{"compound": "Ga2CrHf6", "space_group": "P-62m, hexagonal", "method": "r²SCAN", "electron occupation of the 4p subshell per gallium atom": 2.5, "barycentre of the filled part of the Ga 4p band referenced to the Fermi energy [eV]": -2.32}
{"compound": "Au4CuPd", "space_group": "C2/m, monoclinic", "method": "r²SCAN", "remark": "elastically unstable", "elastic stiffness constant C11 [GPa]": 231, "elastic stiffness constant C12 [GPa]": 119, "elastic stiffness constant C13 [GPa]": 132, "elastic stiffness constant C22 [GPa]": 230, "elastic stiffness constant C23 [GPa]": 108, "elastic stiffness constant C33 [GPa]": 237}
{"compound": "Rb2VO(P2O7)", "space_group": "Pnma", "method": "HSE06", "maximum absolute site-projected moment within V spheres [Bohr magnetons]": 0.70}
{"compound": "MnBiBa2S5", "space_group": "Cmc21, orthorhombic", "method": "r2SCAN+rVV10", "unsigned quadrupole coupling constant (QCC) of Mn [MHz]": 68.0, "highest-frequency Mn NQR line [MHz]": 20.3}